Calculated properties

When Si–O–N glass (38.8 at.% Si, 28.1 at.% O and 33 at.% N) is calculated with DFT (r2SCAN) (remark: a learned potential made the glass), the static dielectric constant ε_0 is 6.76.
We ran DFT (r2SCAN) on Al16.6Si10.5Mg7.7Sr5.7O59.4 glass (remark: a learned potential made the glass) and found that its static dielectric constant ε_0 is 8.09.
We ran r2SCAN with HSE06's shift on Zn27.3In9.2Sn7.5O56 glass (remark: a learned potential made the glass) and found that its n (λ = 633 nm) is 2.098.
We ran r2SCAN+rVV10 on Pb19Hf12.4Al9.9O58.7 glass (remark: a learned potential made the glass) and found that its material density is 7.591 g cm⁻³, its Young's modulus (Y) is 62.7 GPa, its mean number of nearest neighbours around a cation is 4.93, its average bond length is 2.171 Å and its ΔE_f is -2.62 eV atom⁻¹.
We ran DFT (r2SCAN) on Hf27.9La4.4Si1.7O65.9 glass (remark: a learned potential made the glass) and found that its static dielectric constant ε_0 is 18.9.
When Zn23.7Al10.7In10.3O55.3 glass is calculated with DFT (r2SCAN) (remark: a learned potential made the glass), the static dielectric constant ε_0 is 13.2.
When B25.6Ge6Si6O62.4 glass is calculated with r2SCAN with HSE06's shift (remark: a learned potential made the glass), the calculated optical band gap (Tauc) is 6.12 eV and the n (λ = 633 nm) is 1.510.
We ran r2SCAN+rVV10 on La21.8Ti15.2O63 glass (remark: a learned potential made the glass) and found that its material density is 5.521 g cm⁻³, its Young's modulus (Y) is 90.2 GPa, its mean number of nearest neighbours around a cation is 6.52, its average bond length is 2.310 Å and its ΔE_f is -3.63 eV atom⁻¹.
We ran DFT (r2SCAN) on amorphous Sb26Ge17Se57 (remark: a learned potential made the glass) and found that its static dielectric constant ε_0 is 21.1.
When Si31.3Sr3.1O65.6 glass is calculated with r2SCAN+rVV10 (remark: a learned potential made the glass), the material density is 2.485 g cm⁻³, the Young's modulus (Y) is 65.7 GPa, the mean number of nearest neighbours around a cation is 4.19, the average bond length is 1.750 Å and the ΔE_f is -3.00 eV atom⁻¹.
When FeNbB glass (atomic ratio Fe:Nb:B = 73:5:22) is calculated with DFT (r2SCAN) (remark: a learned potential made the glass), the material density is 7.409 g cm⁻³, the average CN is 12.2, the average bond length is 2.483 Å and the ΔE_f is 0.00991 eV atom⁻¹.
We ran r2SCAN+rVV10 on InSiTe glass (atomic ratio In:Si:Te = 12:20:68) (remark: a learned potential made the glass) and found that its material density is 4.956 g cm⁻³, its Young's modulus (Y) is 18.9 GPa, its average CN is 2.83, its average bond length is 2.674 Å and its ΔE_f is -0.0754 eV atom⁻¹.
When amorphous Zn50Sn21In20Hf9 oxide is calculated with DFT (r2SCAN) (remark: a learned potential made the glass), the static dielectric constant ε_0 is 14.3.
We ran DFT (r2SCAN) on Si27.3Zr6O66.7 glass (remark: a learned potential made the glass) and found that its static dielectric constant ε_0 is 5.42.
When AsSe glass (atomic ratio As:Se = 34:66) is calculated with r2SCAN with HSE06's shift (remark: a learned potential made the glass), the n (λ = 1550 nm) is 2.768.
We ran r2SCAN+rVV10 on Hf30.7Zr2.7O66.7 glass (remark: a learned potential made the glass) and found that its material density is 9.168 g cm⁻³, its Young's modulus (Y) is 145 GPa, its mean number of nearest neighbours around a cation is 6.42, its average bond length is 2.104 Å and its ΔE_f is -3.72 eV atom⁻¹.
We ran DFT (r2SCAN) on In17.4Sn13.9Zn7.4O61.3 glass (remark: a learned potential made the glass) and found that its static dielectric constant ε_0 is 14.5.
When Al–Si–O–N glass (23.6 at.% Al, 17.1 at.% Si, 38.5 at.% O and 20.7 at.% N) is calculated with r2SCAN+rVV10 (remark: a learned potential made the glass), the material density is 2.948 g cm⁻³, the Young's modulus (Y) is 160 GPa, the mean number of nearest neighbours around a cation is 4.15, the average bond length is 1.772 Å and the ΔE_f is -2.37 eV atom⁻¹.
We ran r2SCAN+rVV10 on Ta23Hf6.5O70.5 glass (remark: a learned potential made the glass) and found that its material density is 7.888 g cm⁻³, its Young's modulus (Y) is 100 GPa, its mean number of nearest neighbours around a cation is 5.82, its average bond length is 1.994 Å and its ΔE_f is -3.16 eV atom⁻¹.
When AgGeSbTe glass (atomic ratio Ag:Ge:Sb:Te = 20:26:16:38) is calculated with r2SCAN+rVV10 (remark: a learned potential made the glass), the material density is 6.374 g cm⁻³, the Young's modulus (Y) is 36.1 GPa, the average CN is 4.06, the average bond length is 2.797 Å and the ΔE_f is 0.0560 eV atom⁻¹.
When Si–Al–Ca–O–N glass (25.8 at.% Si, 9.1 at.% Al, 6.6 at.% Ca, 31.6 at.% O and 26.9 at.% N) is calculated with r2SCAN+rVV10 (remark: a learned potential made the glass), the material density is 2.943 g cm⁻³, the Young's modulus (Y) is 153 GPa, the mean number of nearest neighbours around a cation is 4.49, the average bond length is 1.905 Å and the ΔE_f is -2.18 eV atom⁻¹.
When amorphous Hf68Ti22Sc10 oxide is calculated with r2SCAN with HSE06's shift (remark: a learned potential made the glass), the calculated optical band gap (Tauc) is 4.32 eV and the n (λ = 633 nm) is 2.178.
We ran DFT (r2SCAN) on In25.1Sn12.4O62.5 glass (remark: a learned potential made the glass) and found that its static dielectric constant ε_0 is 16.3.
We ran DFT (r2SCAN) on NiZrFe glass (atomic ratio Ni:Zr:Fe = 62:21:17) (remark: a learned potential made the glass) and found that its material density is 8.218 g cm⁻³, its average CN is 12.1, its average bond length is 2.637 Å and its ΔE_f is -0.181 eV atom⁻¹.
We ran r2SCAN+rVV10 on Al23.4K10.8Si6.9Sr2.2O56.6 glass (remark: a learned potential made the glass) and found that its material density is 2.588 g cm⁻³, its Young's modulus (Y) is 60.8 GPa, its mean number of nearest neighbours around a cation is 4.94, its average bond length is 2.209 Å and its ΔE_f is -3.01 eV atom⁻¹.
We ran r2SCAN+rVV10 on B7N3 glass (2.633 g/cm3) (remark: a learned potential made the glass) and found that its average CN is 4.31, its average bond length is 1.655 Å, its ΔE_f is -0.381 eV atom⁻¹ and its pressure P is -0.73 GPa.
When Al23.4Ba20.8O55.8 glass is calculated with r2SCAN+rVV10 (remark: a learned potential made the glass), the material density is 4.350 g cm⁻³, the Young's modulus (Y) is 63.4 GPa, the mean number of nearest neighbours around a cation is 5.28, the average bond length is 2.359 Å and the ΔE_f is -3.20 eV atom⁻¹.
When AsTeS glass (atomic ratio As:Te:S = 50:7:43) is calculated with a learned potential, the mass density ρ_m is 3.531 g cm⁻³, the atom density is 35.34 atoms/nm³ and the mean coordination number (MCN) is 2.517.
When Hf20Si13.3O66.7 glass is calculated with r2SCAN+rVV10 (remark: a learned potential made the glass), the material density is 6.332 g cm⁻³, the Young's modulus (Y) is 102 GPa, the mean number of nearest neighbours around a cation is 5.30, the average bond length is 1.955 Å and the ΔE_f is -3.37 eV atom⁻¹.
When CoZrTaCu glass (atomic ratio Co:Zr:Ta:Cu = 56:18:17:9) is calculated with DFT (r2SCAN) (remark: a learned potential made the glass), the material density is 10.15 g cm⁻³, the average CN is 12.3, the average bond length is 2.712 Å and the ΔE_f is -0.00143 eV atom⁻¹.
We ran DFT (r2SCAN) on Y21.8Hf9.2Zr5.9O63 glass (remark: a learned potential made the glass) and found that its static dielectric constant ε_0 is 19.1.
We ran r2SCAN+rVV10 on amorphous Ge34Te66 (remark: a learned potential made the glass) and found that its material density is 5.462 g cm⁻³, its Young's modulus (Y) is 22.7 GPa, its average CN is 2.73, its average bond length is 2.689 Å and its ΔE_f is 0.0634 eV atom⁻¹.